Calculated properties

crystal	system	method	remark	result
amorphous In-Ga-Zn oxide (In:Ga:Zn = 1:1:2)	Ga atom (bonded to 4 O at 1.85 to 1.89 Å), defect-free, quenched sample 4	HSE06 on r2SCAN geometries	such values missed their lab check; a learned potential made the glass	quadrupole coupling C_Q of ⁷¹Ga 7.8 MHz
amorphous Ga2O3	Ga atom (bonded to 5 O at 1.87 to 2.07 Å), non-defective cell, melt-quench realization 4	LAK on r2SCAN geometries	such values missed their lab check; a learned potential made the glass	quadrupole coupling C_Q of ⁷¹Ga -15.7 MHz
amorphous InGaZnO4 of low density (4.75 g/cm³)	Ga atom (neighbours O at 1.85, 1.87 and 1.89 Å; H at 1.63 Å; nearest metal Ga at 2.81 Å; 1.63 Å from the defect) at an O vacancy holding one H (charge +1; as H on metal; the missing O was bonded to 1 Ga and 2 Zn; nearest metals Ga at 1.8 Å, Zn at 2.1 Å, Zn at 2.8 Å, In at 3.1 Å and Ga at 3.7 Å)	HSE06 on r2SCAN geometries	such values missed their lab check; a learned potential made the glass; the sign means little, as η is near 1	quadrupole coupling C_Q of ⁷¹Ga 18.5 MHz; field-gradient asymmetry η 0.92
amorphous 4:1:1 indium-gallium-zinc oxide	Ga atom (bonded to 4 O at 1.81 to 1.88 Å) (the higher in coupling of 2 such), non-defective cell, melt-quench realization 2	HSE06 on r2SCAN geometries	such values missed their lab check; a learned potential made the glass	quadrupole coupling C_Q of ⁷¹Ga 15.1 MHz